DFT results

fluorine-on-oxygen substitutional defect in InGaZnO₄ (amorphous, 3 K/ps cooling), at an O site originally bonded to Ga at 1.88 Å, Zn at 2.02 Å, Zn at 2.10 Å, In at 2.29 Å; HSE06 (remark: a learned potential made the glass; not checked against measurements; one site in one model); ΔE for filling V_O with ½F₂ (q = 0 → +1, E_F = E_CBM, negative if favorable): -4.72 eV; ΔE for filling V_O with ½F₂ (q = +2 → +1, E_F = E_CBM, negative if favorable): -4.35 eV
GeSi3 in P-4m2, Er on Ge's site, an ordered alloy; r2SCAN (remark: this charge state isn't settled; may be far off, from a poor partition); QTAIM charge of the Er atom with the defect in the +1 charge state: 1.49 e